PET-MAD-S 1.6 (machine-learned potential) run on GaAlPSb (space group P2221) finished: mean atomic volume = 24.5 Å^3/atom
r2SCAN run on rhombohedral AgCu₄Sr (space group R3m) finished: enthalpy of formation = 0.06 eV atom⁻¹